compound  symmetry  case  theory  remark  result
Ir5Rh4  Immm, no. 71  (0 0 1) face, 5.7 Å thick film  rev-vdW-DF2  doubtful: it includes the strain energy of another functional's geometry  surface energy γ 3.26 J m-2
C14 Mg2Lu  P63/mmc  (10-10) surface, 10.2 Å film  HSE  -  electron work function 3.49 eV
TbTlSe2  R-3m, no. 166  (11-20) face, 4.1 Å thick film  PET-OMat-S (machine-learned potential)  -  surface energy γ 0.36 J m-2
Hf3Co2Ga4  P3  -  r²SCAN+SOC  -  mean density of states in a window of roughly ±0.4 eV centred on EF 0.472 states/eV per atom
BaScIrO6  P312, no. 149  -  GGA-PBEsol  -  elastic modulus C13 55.77 GPa; elastic modulus C33 92.82 GPa; elastic modulus C44 31.73 GPa; largest local magnetic moment (spin contribution) 0.817 μ_B; ν (Hill average) 0.338; speed of sound (longitudinal, polycrystalline) 4.699 km/s
Ru2Ni3Cu2  R3m, no. 160  -  r²SCAN  -  mean density of states in a window of roughly ±0.2 eV centred on EF 1.005 states/eV per atom; near-EF spin polarization -38.38 %; largest local magnetic moment (spin contribution) 0.732 μ_B
NbO  Pm-3m, no. 221  Pb_Nb, 1/12 substitution  PET-OMat-S (machine-learned potential)  -  energy of substitution 3.61 eV
β′-Mg9Si5  -  Sn_Si (site 1 of 3), 1/10 substitution  HSE  doubtful: the average over energy may be far from the value at the Fermi level itself, and can even change the other way  mean density of states in a window of roughly ±0.4 eV centred on EF 0.058 states/eV per atom
BaIrCu  C2/m, no. 12  (1 0 0) face, 15.9 Å thick film  PET-OMat-S (machine-learned potential)  -  surface energy γ 0.51 J m-2
plumboselite (Pb3SeO5)  -  2D form, 2-layer  r²SCAN+rVV10  -  EA 2.32 eV
Y6ZrO12  R-3, no. 148  neutral V_O (next to 3 Y and 1 Zr), 38-site supercell, all Δμ = 0 relative to the elemental phases  MACE-MPA-0 (machine-learned potential)  -  ΔEf -0.98 eV
Y8SiBi3Te4  R-3m, no. 166  neutral Y_Te (site 1 of 2), 32-site supercell, all Δμ = 0 relative to the elemental phases  r²SCAN  -  ΔEf 5.61 eV